Computed values

r²SCAN+rVV10 run on non-crystalline SiC hydrogenated to 42 at.% H (cell formula Si₄₀C₄₄H₆₀), one H2 molecule, in one cell's bottleneck (nearest atom of the empty glass 1.78 Å from its center), at the TS, where the tightest contact is H···H at 1.68 Å (remark: the glass is a bond-switching model) finished: highest harmonic frequency from the guest-only partial Hessian = 4370 1/cm, harmonic wavenumber ν̃ of the 2nd highest guest mode in a rigid glass matrix = 650 1/cm, 3rd highest harmonic eigenfrequency of the guest with the glass immobilised = 460 1/cm, 4th highest harmonic eigenfrequency of the guest with the glass immobilised = 310 1/cm, 5th highest harmonic eigenfrequency of the guest with the glass immobilised = 260 1/cm
r²SCAN with semicore states run on amorphous InGaZnO₄ with a low mass density of 5.53 g cm⁻³, O atom (bonded to 1 In, 1 Ga and 1 Zn at 1.82 to 2.08 Å), defect-free quenched configuration #7 (remark: such values missed their lab check; a learned potential made the glass; the sign means little, as η is near 1) finished: ¹⁷O C_Q = -4.48 MHz
harmonic transition-state theory on r²SCAN+rVV10//rev-vdW-DF2 run on surface reaction Ir(acac)(CO)₂(ads) → Ir(CO)₂(ads) + acac(ads) on Ir(211), acac: acetylacetonate (remark: the same calculation in rev-vdW-DF2 missed its lab check on barriers; the barrier may be too low, as DFT didn't follow the whole path) finished: log10 of the forward rate coefficient in s⁻¹ at 200 °C = 11.9, log10 of the forward rate coefficient in s⁻¹ at 300 °C = 12.1, log10 of the forward rate coefficient in s⁻¹ at 400 °C = 12.2, log10 of the site-normalized backward rate constant in s⁻¹ at unit coverages, 300 °C = 6.2, log10 of the reactive sticking coefficient at 300 °C = 0.0
rev-vdW-DF2 run on surface reaction CH₃CH₂OH_ads → CH₃CHOH_ads + H_ads on single-crystal Cu(111) finished: C-H separation at the saddle point for the dissociating bond = 2.05 Å, ν‡ (magnitude of the imaginary frequency, fixed slab) = 225 1/cm, net QTAIM charge on the adsorbate in the transition state = -0.02 e, ZPE correction to the forward barrier = -0.19 eV
binary-encounter-Bethe (BEB) theory on Hartree-Fock orbitals with an ωB97M-V threshold run on gaseous TaCl(OEt), name: chloro(ethoxo)tantalum (remark: not checked against measurements; Hartree-Fock's electronic state may differ from DFT's; a ground state's spin is unsure; spin-contaminated) finished: total ionisation cross section σ_ion for 50 eV electrons = 14.1 Å², total ionisation cross section σ_ion for 70 eV electrons = 14.8 Å², total ionisation cross section σ_ion for 100 eV electrons = 14.4 Å², total ionisation cross section σ_ion for 200 eV electrons = 11.4 Å², total ionisation cross section σ_ion for 500 eV electrons = 6.70 Å², total ionisation cross section σ_ion for 1000 eV electrons = 4.06 Å²
harmonic transition-state theory on RPBE//rev-vdW-DF2 run on N2H4* dissociation to NH2NH* + H* on Cl/Rh(111) with 4.0 Cl atoms/nm², 1.01 nm² cell finished: log10 of the forward rate coefficient in s⁻¹ at 200 °C = 3.5, log10 of the forward rate coefficient in s⁻¹ at 300 °C = 5.2, log10 of the forward rate coefficient in s⁻¹ at 400 °C = 6.4, log10 of the site-normalized backward rate constant in s⁻¹ at unit coverages, 300 °C = 5.4
DD-PBE0 on HSE06 geometries run on wurtzite AlN (P63mc), vacancy of Al next to a vacancy of N, charge -1, spin 1/2, about Cs symmetry, nucleus: Al with 4 N at 1.87 to 1.93 Å, 5.05 Å from the atom with the most spin, mean of 2 alike (remark: the isotropic part lacks core polarization) finished: ²⁷Al Fermi contact coupling A_iso = 6.38 MHz, axial part b of the aluminum-27 hyperfine interaction (A∥ = A_iso + 2b) = 0.79 MHz
r²SCAN+rVV10 run on α-quartz SiO₂(0001) with a geminal silanol density of 9.7 nm⁻², etch step (*O)SiF3 + MeOH(g) → *OH + SiF3(OCH3)(g) (MeOH breaking the last Si-O back bond; once the site has reacted with 1 HF), cell area 1.44 nm² (remark: not checked against measurements; a better way to the gas may need less) finished: E_des of the gaseous product = 0.45 eV
r²SCAN+rVV10 run on isolated slab with 8 metal-atom layers built from bulk ferroelectric Pca21 HfO₂ in the (011) orientation, polar axis [001], coverage of 1 H₂O per 37 Å² on each face, with 1 H⁺ per 37 Å² shifted from the positive face to the negative face (remark: not checked against measurements) finished: mean M–(μ_3-O) bond distance on the face with negative bound charge = 2.09 Å, mean net atomic charge from Bader analysis for oxygen bonded to 3 cations on the face at the negative end of the polarisation = -1.30 e, mean M–(μ_1-OH) distance on the P− side = 2.03 Å, mean Bader charge on OH bonded to 1 cation at the negative polar face = -0.66 e, d_avg(OH–cation) for 2-fold coordination at the negative polar surface = 2.20 Å, mean Bader charge on OH bonded to 2 cations at the negative polar face = -0.70 e
optB88-vdW//rev-vdW-DF2 run on step in which adsorbed CH₃CH and adsorbed O react to give adsorbed CH₂CH and adsorbed OH on Pt(111) (remark: not checked against measurements) finished: reaction energy for separately adsorbed reactants and products = -0.16 eV
transition-state theory on optB88-vdW//r²SCAN+rVV10 run on clean W(110), reaction AlMe2(OiPr) → AlC4H10O* + CH3* (AlMe2(OiPr) = isopropoxodimethylaluminium) at a full inhibitor layer of butanethiol (bound by BuSH → C4H9* + S* + ½ H2; 2.7 per nm²), less one molecule per cell,, at a gas pressure of 10 Pa, in a 1.48 nm² simulation cell (remark: not checked against measurements; the product can fall back, so it assumes a further step that takes 1 s; with estimated vibrations) finished: base-10 logarithm of the per-site net rate in s⁻¹ at 150 °C, assuming no competing reactions = -0.2, base-10 logarithm of the per-site net rate in s⁻¹ at 250 °C, assuming no competing reactions = -0.2, base-10 logarithm of the per-site net rate in s⁻¹ at 350 °C, assuming no competing reactions = -0.2
rev-vdW-DF2 run on sublimation Al(tmeda)H3(s) → Al(tmeda)H3(g), chain structure, P21/c, Z = 4 (primitive cell) (remark: this method missed its lab check on differences between like compounds; probably too high, as the crystal has no thermal expansion or disorder) finished: molar sublimation entropy Δ_subS_m(298 K, 1 bar) = 223 J/(mol K)
r2SCAN meta-GGA run on non-crystalline In–Ga–Zn oxide with [In]:[Ga]:[Zn] = 10:1:1, O atom (bonded to 4 In at 2.11 to 2.35 Å) (the lower in coupling of 2 such), defect-free quenched configuration #4 (remark: such values missed their lab check; a learned potential made the glass) finished: ¹⁷O C_Q = 2.46 MHz, asymmetry ηQ of the quadrupole coupling tensor = 0.31
r2SCAN meta-GGA run on H at the Mo(110)/α-Al₂O₃(0001) coincidence interface with Al-terminated α-Al₂O₃, solute coverage 1 atom per 0.77 nm², 11:4 coincidence cell, 7.1° rotation, Al₂O₃ strained 2.4% and -3.9% (remark: not checked against measurements; an idealized interface, with no sites tried inside the Al2O3; the cell's two interfaces act on each other across the thin layer) finished: fracture-surface segregation energy of an interstitial solute relative to bulk Mo, solute on the Mo side (negative if bound) = -1.45 eV
r²SCAN+rVV10 run on a rearranged form of amorphous Al2O3 with OH, after replacing 0.9 OH per nm² by Br, 1.11 nm² cell (remark: one patch of a glass that a learned potential made) finished: vacuum-referenced VBM of the slab's upper half = -6.22 eV, conduction band minimum of the slab's upper half relative to vacuum = -1.98 eV
DFT (PBEsol) run on titanium monosilicide (Pnma), complex of one Ti atom on an Si site and one Si vacancy (remark: the same calculation in r2SCAN missed its lab check on diffusion in compounds) finished: activation energy for migration along [010] = 1.39 eV, b-axis diffusion activation energy, E_f + Em, stoichiometric crystal at 300 °C = 6.24 eV